DFT results

## InGaZnO4 (amorphous, quench rate = 3 K/ps), O atom (bonded to 3 In and 1 Ga at 1.87 to 2.43 Å), undefected host, quenched structure no. 2
LAK on r²SCAN geometries results
remark: such values missed their lab check; a learned potential made the glass
¹⁷O QCC (C_Q): -2.43 MHz